Ba2IrPtIn4 [Amm2], -1% uniaxial strain along [010]
functional: optPBE-vdW
remark: doubtful
density of states within about 0.2 eV of the Fermi level: 0.442 states/eV per atom